Simulation summary

Task: estimate the r2SCAN result for a pair made of Zn incorporated on the Ga sublattice and S incorporated on the O sublattice in monoclinic gallium oxide (charge +1, O position with CN 3 and d(O–Ga) = 1.84–1.94 Å, plus Ga position with CN 6 and d(Ga–O) = 1.94–2.07 Å) (remark: such values missed their lab check, which had only other elements).
Answer: initial-state Ga 2p core-level shift ΔEB with respect to the perfect crystal for the atom at 5.6 Å from the defect centre 0.84 eV

Task: estimate the r2SCAN result for a pair made of a vacant As site and a Ga-on-As antisite in cubic gallium arsenide (charge state +1) (remark: such values missed their lab check, which had only other elements; one k-point can split like atoms by about 0.3 eV).
Answer: initial-state Ga 2p core-level shift ΔEB with respect to the perfect crystal for the atom at 1.4 Å from the defect centre 0.12 eV, initial-state Ga 2p core-level shift ΔEB with respect to the perfect crystal for the atom at 1.6 Å from the defect centre -0.17 eV, Ga 2p binding-energy shift from the defect-free crystal in the initial-state approximation (average of 2 atoms 3.2 Å from the defect center) 0.81 eV, Ga 2p binding-energy shift from the defect-free crystal in the initial-state approximation (average of 2 atoms 3.4 Å from the defect center) -0.26 eV, initial-state Ga 2p core-level shift ΔEB with respect to the perfect crystal for the atom at 3.5 Å from the defect centre 0.31 eV and initial-state Ga 2p core-level shift ΔEB with respect to the perfect crystal for the atom at 5.0 Å from the defect centre 0.81 eV